Compound  Space group  System  Theory  Remark  Result
amorphous In-Ga oxide (In:Ga = 3:1)  -  In atom (bonded to 5 O; 3.41 Å from the defect) at interstitial H (charge -1; as a hydroxyl; nearest metals Ga at 2.3 Å, In at 2.4 Å, Ga at 2.6 Å, In at 2.6 Å and In at 3.4 Å)  LAK on r2SCAN geometries  such values missed their lab check, which had only other elements; a learned potential made the glass; it may ionize in a larger cell; metals trap two of the electrons, and in HSE06 such forms are almost never as stable as charge +1  quadrupole coupling C_Q of ¹¹⁵In -288 MHz
TiN(100) at zero adsorbate coverage  -  etch step CF4(g) → CF3 (on 2 Ti) + F (on 1 Ti) (CF4 breaking its C-F bond), 1.16 nm² cell  transition-state theory on rev-vdW-DF2//r2SCAN+rVV10  not checked against measurements  log10 of the rate of crossing the barrier in s⁻¹ (from the gas at 1 Torr, per free site, 25 °C) -7.5; log10 of the rate of crossing the barrier in s⁻¹ (from the gas at 1 Torr, per free site, 250 °C) -2.9; log10 of the rate of crossing the barrier in s⁻¹ (from the gas at 1 Torr, per free site, 600 °C) -0.2; log10 of the rate constant of crossing the barrier in s⁻¹ (from the adsorbed state, 25 °C) 0.1; log10 of the rate constant of crossing the barrier in s⁻¹ (from the adsorbed state, 250 °C) 5.7
bond scission Si<sub>2</sub>H<sub>6</sub>* → SiH<sub>3</sub>SiH<sub>2</sub>* + H* on Ni/Si-terminated NiSi(111) bearing 1.9 coadsorbed dimethylaminopropoxide (dmap) per nm²  -  1.54 nm² cell, dmap: 1-dimethylamino-2-propoxide  optB88-vdW//rev-vdW-DF2  the same calculation in rev-vdW-DF2 missed its lab check on clean surfaces' barriers; the layer has a lower arrangement that the search missed; the surface itself rearranges  energy of the transition state relative to the gas-phase reactant -0.34 eV
cubic Sc2O3  Ia-3  interstitial Au, in the lowest form on its migration path  DFT-PBEsol  a rival form or path lies close; not checked against measurements  relaxation volume (charge +1, Fermi level at the valence band top) 14.3 Å³; relaxation volume (charge +1, Fermi level at the conduction band bottom) 15.3 Å³
an O vacancy near the interface of amorphous SiO2 on monolayer MoS2  -  2.5 Å into the amorphous SiO2 from interface 1, total charge 0, reaction: Si-Si + HCl → Si-Cl + H-Si  HISS + transition-state theory with a kT/h prefactor  one path at one site in one model; not checked against measurements  log10 of the zero-point-corrected forward rate per second (at 125 °C) 0.8; log10 of the zero-point-corrected forward rate per second (at 400 °C) 6.0; log10 of the zero-point-corrected reverse rate per second (at 125 °C) -26.7; log10 of the zero-point-corrected reverse rate per second (at 400 °C) -10.3
In-Ga-Zn oxide (amorphous, 3:1:1 metal atomic ratio)  -  O atom (bonded to 2 In and 1 Ga; 2.71 Å from the defect) at an O vacancy holding one H (charge -1; as H on metal; the missing O was bonded to 3 In and 1 Zn; nearest metals In at 2.0 Å, Zn at 2.2 Å, In at 2.3 Å, In at 2.3 Å and Ga at 3.0 Å)  LAK on r2SCAN geometries  such values missed their lab check; a learned potential made the glass; it may ionize in a larger cell; metals trap two of the electrons, and in HSE06 such forms are almost never as stable as charge +1; includes a lasting rearrangement of the glass  quadrupole coupling C_Q of ¹⁷O 4.25 MHz
vacuum-separated ZrO<sub>2</sub> (001) slab containing 6 cation layers and constructed from the monoclinic structure (space group P21/c)  -  2×1 cell, bare, doped with 1 Y for Zr and 1 interstitial H per 54 Å² cell, dopants in the second cation layer  r2SCAN on r2SCAN+rVV10 geometries  the same calculation in r2SCAN+rVV10 missed its lab check  segregation energy from the film's middle (negative if favorable) -0.685 eV per Y
AlNTi<sub>2</sub>  P6<sub>3</sub>/mmc  Ir<sub>N</sub>  optB86b-vdW on r2SCAN geometries  not checked against measurements  solution energy (against bulk Ir and N2) 7.67 eV
polar Pca2₁ Hf<sub>0.5</sub>Zr<sub>0.5</sub>O<sub>2</sub> with cation-site fractions of 6.25% Mg and 6.25% W  -  stress-free, one quasi-random Hf14Zr14Mg2W2O64 cell, single domain, axis 1 the long one and 3 along the polarization as counted from fluorite  r2SCAN+rVV10  not checked against measurements  elastic constant C44 87 GPa; elastic constant C55 83 GPa; elastic constant C66 120 GPa
SiH(NMe2)3 adsorbed on fluorinated bixbyite Y2O3(111), with 3.1 bridging F per nm²  -  coverage 0.52 per nm², intact  HSE06-D3//r2SCAN+rVV10  not checked against measurements  adsorption energy (negative if bound) -1.62 eV
pre-reactive complex for the protonolysis reaction Hf(CH<sub>3</sub>O)(NH<sub>2</sub>)<sub>3</sub> + NH<sub>3</sub> → Hf(NH<sub>2</sub>)<sub>4</sub> + CH<sub>3</sub>OH in the gas phase  -  singlet  r2SCAN-D4//ωB97X-D3(BJ)  not checked against measurements  enthalpy at 298 K relative to the separated reactants -52.6 kJ/mol
alpha-quartz O<sub>2</sub>Si  -  nearest-neighbor Mg<sub>Si</sub>–Li<sub>i</sub> pair, charge 0, spin 1/2, about C1 symmetry, nucleus: Si with 4 O at 1.60 to 1.63 Å, 3.32 Å from the atom with the most spin  r2SCAN on HSE06 geometries  the isotropic part lacks core polarization  isotropic ²⁹Si hyperfine coupling a 1.40 MHz; axial ²⁹Si hyperfine coupling b (A∥ = a + 2b) -0.41 MHz